Calculated properties

DFT-r2SCAN predicts that a symmetric Σ9(221) grain boundary with tilt axis [1-10] in FCC Au has a min. Au-Au interatomic distance, d_min of 2.75 angstrom.